{"compound": "ordered MgSn₀.₅Si₀.₅N₂", "space_group": "I4̄", "method": "DFT (LDA)", "elastic stiffness coefficient c13 [GPa]": 139.4, "elastic stiffness coefficient c33 [GPa]": 198.3, "elastic stiffness coefficient c44 [GPa]": 128.8}
{"compound": "NbSSe", "space_group": "R3m", "method": "GFN1-xTB (tight binding)", "elastic stiffness coefficient c13 [GPa]": 43.15, "elastic stiffness coefficient c33 [GPa]": 215.8, "elastic stiffness coefficient c44 [GPa]": 17.63, "Poisson's ratio (Hill)": 0.334}